First-principles data

r²SCAN+rVV10 predicts that the ligand transfer F* + NbCl5 → Cl* + NbFCl4, which hands Cl to a top La atom (originally bonded to 9 F) on (0001)-oriented LaF3 surface (1.33 nm² cell) has a Cl-La distance of the newly formed bond in the product of 3.10 angstrom.